1. ReMoO6 (P4mm), neutral hydrogen in an interstitial position (H_i), 32-atom host supercell, chemical potentials taken from the elemental phases: r2SCAN (remark: doubtful) energy of formation -0.59 eV
2. WGeSi (I4mm), neutral germanium vacancy (VGe), 27-atom host supercell, chemical potentials taken from the elemental phases: PBEsol energy of formation 2.12 eV
3. GeSi2 (P-3m1), neutral fluorine in an interstitial position (F_i), Si-rich case, periodic cell with 24 atoms: SevenNet-0 (machine-learned potential) energy of formation -1.84 eV
4. Fe4CoNi3 (Cmmm), neutral Ni vacancy (next to 2 Co, 8 Fe and 2 Ni), 32-atom cell, from the pure elements: MACE-MPA-0 (machine-learned potential) energy of formation 1.98 eV
5. ordered Ge0.25Si0.75O2 (P2/m), neutral oxygen interstitial (O_i), 48-atom host supercell, chemical potentials taken from the elemental phases: LDA (remark: doubtful: it includes the strain energy of another functional's geometry) energy of formation 3.21 eV
6. GaSc3O6 (R-3), neutral scandium-on-gallium antisite defect (ScGa), 40-atom host supercell, chemical potentials taken from the elemental phases: r²SCAN+rVV10 (remark: doubtful: it includes the strain energy of another functional's geometry) energy of formation -4.46 eV
7. CrVS4 (P-6m2), neutral Cr-on-V antisite, 24-atom cell, from the pure elements: r²SCAN+rVV10 (remark: doubtful: it includes the strain energy of another functional's geometry) energy of formation 1.05 eV
8. CsCl-type CoFe, neutral iron vacancy (VFe), Fe-rich case, periodic cell with 32 atoms: PBE energy of formation 1.73 eV